Simulation summary

SrIn2I4 (#12), Se dopant on an I site (Se_{I}) (3-fold site), 1 out of 20 by r2SCAN+rVV10 => unit-cell parameter a 15.32 angstrom, b-axis length 4.687 angstrom, c lattice constant 10.50 angstrom, mean dopant–neighbour distance over the 3 closest atoms 2.806 angstrom, ΔV/V (per-atom volumes) -1.546 %
TiNi7 (Fm-3m) by hybrid DFT (HSE06) => density of states N(E) averaged over approximately EF ± 0.4 eV 0.436 states/eV per atom, spin polarization near the Fermi level -36.85 %, maximum atom-resolved spin moment 1.283 Bohr magnetons
MgTi2O4 (#160), N dopant on an O site (N_{O}) (site 4 of 4), 1 out of 16 by hybrid DFT (HSE06) (remark: doubtful: the cells may differ in a second way, such as a distortion that only some of them made, so their differences needn't come from the stated change) => density of states N(E) averaged over approximately EF ± 0.4 eV 0.171 states/eV per atom
RhAsTe (Pca21) by DFT-PBEsol => effective mass of electrons 1.43 m_0
RaSr3S4 (#65), Na dopant on a Sr site (Na_{Sr}) (site 1 of 2), 1 out of 12 by DD-PBE0 (remark: doubtful: the moment doesn't fit the electron count, so bands are partly filled on this k-mesh) => calculated widest gap in the density of states around EF 3.373 eV, calculated ε(lowest unoccupied) − ε(highest occupied) 0.000 eV, total spin magnetic moment of the cell 0.750 Bohr magnetons, maximum atom-resolved spin moment 0.131 Bohr magnetons
Sc2MnNiO6 (P21/c), (010) surface, 5.3 Å film by HISS (remark: not the ground state) => electron affinity χ 4.02 eV
YPt2Cu (#139) by DFT-PBEsol => elastic stiffness coefficient c13 134.7 GPa, elastic stiffness coefficient c33 231.1 GPa, elastic stiffness coefficient c44 64.75 GPa, isotropic Poisson ratio (VRH) 0.347, longitudinal acoustic velocity (polycrystalline average) 4.133 km/s, polycrystalline shear wave velocity 2.002 km/s
(110)-oriented BaSrCdPBi surface (#36), d_slab = 13.3 Å by DFT (r2SCAN) => electron affinity χ 2.01 eV
SrPdNiGa5 (#44) by DFT-PBEsol => density of states N(E) averaged over approximately EF ± 0.2 eV 0.297 states/eV per atom
SrHOI (#186), neutral interstitial O (O_{i}), 32-atom supercell, referenced to the pure elements by DFT (r2SCAN) => formation energy 0.35 eV
MgTa2S4 (Imm2), Sb substituting for S (4-fold site), 1 in 20 by DFT-PBEsol => substitution energy 3.00 eV
cesium tetrachloroaluminate (CsAlCl4) (#62), (100) surface, d_slab = 5.8 Å by DFT (LDA) => electron affinity χ 2.27 eV
Ti2Co2Cu (#127) by hybrid DFT (HSE06) (remark: doubtful: it includes the strain energy of another functional's geometry) => formation enthalpy -0.03 eV atom⁻¹
NiPd5Fe2 (#139) by DFT-PBEsol => volumetric mass density 10.79 g/cc, average nearest-neighbour interatomic distance 2.666 angstrom, unit-cell parameter a 5.380 angstrom, c lattice constant 7.471 angstrom, average distance between Ni and its 12 nearest neighbours 2.674 angstrom, average distance between Pd and its 12 nearest neighbours 2.674 angstrom
(010)-oriented Sr2LuNbO6 surface (#14), d_slab = 11.6 Å by DFT (r2SCAN) => ionization potential (IP) 5.77 eV
magnesium cyanamide (MgCN2) (#166), Er dopant on a Mg site (Er_{Mg}), 1 out of 16 by DFT-PBEsol (remark: doubtful) => total spin magnetic moment of the cell 2.159 Bohr magnetons, maximum atom-resolved spin moment 2.201 Bohr magnetons